DFT results

## corundum-type indium sulfide (10-10) surface, d_slab = 7.6 Å
PET-OMAD-S (machine-learned potential) results
surface energy: 0.3 J/m²

## iron monoboride (100) surface (space group Cmcm), d_slab = 4.2 Å
DFT (r2SCAN) results
remark: doubtful: it includes the strain energy of another functional's geometry
surface energy: 3.2 J/m²

## silver sulfide (001) surface (space group P2_12_12_1), d_slab = 10.6 Å
DFT-PBEsol results
surface energy: 0.5 J/m²

## In6Ir4Sr (001) surface (space group I-42m), d_slab = 5.0 Å
DFT-PBEsol results
surface energy: 1.4 J/m²

## La2Mg (110) surface (space group P4/mmm), d_slab = 7.9 Å
hybrid DFT (HSE06) results
remark: doubtful: it includes the strain energy of another functional's geometry
surface energy: 0.8 J/m²

## Rb2TeCl2Br4 (space group I4/m), (101) surface, 18.3 Å film
SCAN+rVV10 results
remark: doubtful: it includes the strain energy of another functional's geometry
surface energy: 0.1 J/m²

## AlCoGe (100) surface (space group P4/nmm), d_slab = 9.7 Å
SOGGA results
remark: doubtful: it includes the strain energy of another functional's geometry
surface energy: 1.7 J/m²

## Co6TaSi6 (10-11) surface (space group P6/mmm), d_slab = 7.3 Å
HISS results
remark: doubtful: it includes the strain energy of another functional's geometry
surface energy: 2.6 J/m²

## NiPt4Co2Fe3 (110) surface (space group Pmm2), d_slab = 6.4 Å
DFT-PBEsol results
surface energy: 2.1 J/m²

## vanadium (001) surface (space group Pm-3n), d_slab = 4.1 Å
DFT-PBEsol results
surface energy: 3.0 J/m²
lab value: V (bcc, Im-3m): mean surface energy 2.5 J/m²

## ordered Mg0.5Cd0.25Zn0.25O (010) surface (space group Cm), d_slab = 5.0 Å
hybrid DFT (HSE06) results
surface energy: 1.1 J/m²

## Ti2Te3 (100) surface (space group C2/m), d_slab = 18.0 Å
HISS results
remark: doubtful: it includes the strain energy of another functional's geometry
surface energy: 0.0 J/m²